DFT results

Compound  Case  Method  Remark  Hf 4f7/2 core ionization energy (relative to the vacuum level of the surface with no adsorbate, calibrated using one experimental peak) [eV]
pristine p(2×2)-reconstructed Si(100) with buckled dimers  Hf atom (in Cl3Hf; bonded to 3 Cl, and to 2 Si of the surface) of the adsorbed product of the step HfCl4 → HfCl3* + Cl*, surface coverage 0.85 nm⁻²  PBEsol ΔSCF on r²SCAN+rVV10 geometries  its lab check passed, but had no case like this; its calibration, in a metal, may not carry over; the product may have lower forms; less sure, as electrons probably drifted into a level that the hole pulls down; less sure for a transition metal in a compound  21.07
hydroxylated monoclinic HfO2(-111), with 2.3 terminal OH and 2.3 bridging OH per nm²  surface Hf atom (bonded to 6 O, and to Cl of the adsorbate; 1.5 Å below the adsorbate-free surface's top heavy atom; one of 2 alike) beside reacted Si(nPr)Cl3 (split into C3H7Cl2Si (on Hf and O) and Cl (on Hf)), coverage 0.76 per nm²  PBEsol ΔSCF on r²SCAN+rVV10 geometries  its lab check passed, but had no case like this; its calibration, in a metal, may not carry over; other products may be lower; less sure for a transition metal in a compound  21.05
amorphous SiO2 surface at a coverage of 4.1 OH per nm²  Hf atom (in Cl2Hf; bonded to 2 Cl, and to 2 O of the surface) of the adsorbed product of the step O-H* + O-HfCl3* → (O)2HfCl2* + HCl (earlier: HfCl4 binds at O-H and loses Cl as HCl), surface coverage 0.69 nm⁻²  HSE06 ΔSCF on r²SCAN+rVV10 geometries  its lab check passed, but had no case like this; one small patch, and a learned potential made the glass; the surface is metastable, as it has a lower form; its calibration, in a metal, may not carry over; the product may have lower forms; less sure for a transition metal in a compound  23.34
GaN(10-10), with one NH2 on each top Ga and one H on each top N  Hf atom (in Cl3Hf; bonded to 3 Cl, and to 2 N of the surface) of the adsorbed product of the step N-H* + HfCl4 → N-HfCl3* + HCl, coverage 1.01 per nm²  HSE06 ΔSCF on r²SCAN+rVV10 geometries  its lab check passed, but had no case like this; its calibration, in a metal, may not carry over; the product may have lower forms; less sure for a transition metal in a compound  20.54